PET-MAD (a learned potential) predicts that a Σ13(320) grain boundary in Cu with its roomy atom taken out, in a 3-fold cell has a per-defect segregation energy of 0.227 eV, a grain boundary excess energy of 1.16 J/m² and an excess volume per unit area of 0.417 angstrom.

r2SCAN (VASP, relaxed, force limit: 0.01) predicts that the selenium dopant occupying silicon site 19 (surrounded by 7 Ti, 1 Ge and 1 Si) in the film of an a-Ti0.50(Si,Ge)0.50-on-Si0.5Ge0.5 contact (wide sample 2) has an E_seg (bulk → site) of -1.85 eV, a ΔSBH for electrons of -0.0179 eV and a V_doped − V_undoped of 3.78 Å^3.

the mean of r2SCAN and BEEF-vdW predicts that atomic oxygen on the Rh monolayer supported on Ir/Ag(111) at a strain of +2% (remark: may be unconverged) has a ΔWF at 1/4 ML coverage of 0.31 eV.

PET-MAD (a learned potential, unrelaxed) gives an amorphous Ti0.50Si0.50 contact on Si (sample 3) with Se at void site 1 of the film, next to 4 Ti and 5 Si atoms an E_seg (bulk → site) of 4.18 eV.